compound	space group	case	functional	conduction band minimum below the vacuum level [eV]	experimental value
lithium iodide(110)	Fm-3m, #225	17.0 Å thin film	PBEsol+D3	1.70	LiI (Fm-3m): electron affinity = 1.4 eV